DFT results

Q: What does r2SCAN meta-GGA give for orthorhombic Ce2Ag2O2TeS (space group Imma, no. 74)?
A: The volume is 20.1 Å³/atom.

Task: estimate the LAK result for rhombohedral MgPb5Se6 (space group R32, no. 155).
Answer: volume 35.7 Å³/atom

Task: estimate the MACE-MPA-0+D3(BJ) (machine-learned potential) result for LaAlP2O6 (space group R-3m) (at 15 GPa).
Answer: volume 10.5 Å³/atom

Q: What does SevenNet-0 (machine-learned potential) give for Na4CdAs2 (space group R-3m) (+1.2% biaxial strain in the (0001) plane)?
A: The volume is 29.8 Å³/atom.

Q: What does SevenNet-l3i5 (machine-learned potential) give for CuZnS2O8 (space group C2/m)?
A: The volume is 11.7 Å³/atom.

Task: estimate the SG4 result for tetragonal TiNi2Al5 (space group I4/mmm, no. 139).
Answer: volume 13.6 Å³/atom

Task: estimate the r2SCAN meta-GGA result for monoclinic C4H7BrINO2 (space group Cc, no. 9).
Answer: volume 14.0 Å³/atom

Q: What does MACE-MPA-0 (machine-learned potential) give for TiTaNb3 (space group Fmm2)?
A: The volume is 18.0 Å³/atom.